Q: What does PBEsol give for MgTiF6 (Fm-3m, #225) (with the lattice vectors of MgZrF6) (remark: without LO-TO splitting)?
A: The highest Γ-point phonon frequency is 585 1/cm.

Q: What does PET-MAD-S 1.6 (machine-learned potential) give for CuZn6 (Fm-3m) (remark: without LO-TO splitting)?
A: The highest Γ-point phonon frequency is 249 1/cm.

Task: estimate the r2SCAN+D3(BJ) result for Ca2In2S5 (P-3m1, #164) (+1.6% biaxial strain parallel to (0001)) (remark: without LO-TO splitting).
Answer: highest Γ-point phonon frequency 416 1/cm

Task: estimate the LDA result for Li4OI2 (I4/mmm, #139) (with the lattice vectors of Li4OBr2) (remark: without LO-TO splitting).
Answer: highest Γ-point phonon frequency 649 1/cm

Q: What does PBEsol give for La3CuN (P4/mmm, #123) (remark: without LO-TO splitting)?
A: The highest Γ-point phonon frequency is 370 1/cm.

Q: What does PBEsol give for Au2ZnGe (Fm-3m, #225) (remark: without LO-TO splitting)?
A: The highest Γ-point phonon frequency is 113 1/cm.

Q: What does PBEsol give for La2Y2PSbBi2 (P2/m, #10) (+1.2% biaxial strain parallel to (100)) (remark: without LO-TO splitting)?
A: The highest Γ-point phonon frequency is 218 1/cm.

Q: What does r²SCAN give for Hf2Mn3Fe (R-3m, #166) (uniaxial [0001] strain of +2%) (remark: doubtful; without LO-TO splitting)?
A: The highest Γ-point phonon frequency is 325 1/cm.

Q: What does r2SCAN+D3(BJ) give for YMnSi (P4/nmm, #129) (remark: without LO-TO splitting)?
A: The highest Γ-point phonon frequency is 358 1/cm.

Task: estimate the r²SCAN result for MgScPdSn (F-43m, #216) (remark: without LO-TO splitting).
Answer: highest Γ-point phonon frequency 234 1/cm

Q: What does r²SCAN give for NaK2Cl3 (I4/mmm, #139) (remark: without LO-TO splitting)?
A: The highest Γ-point phonon frequency is 191 1/cm.

Task: estimate the MACE-MPA-0 (machine-learned potential) result for Ca3GaO (Pm-3m, #221) (-1.6% biaxial strain parallel to (001)) (remark: without LO-TO splitting).
Answer: highest Γ-point phonon frequency 293 1/cm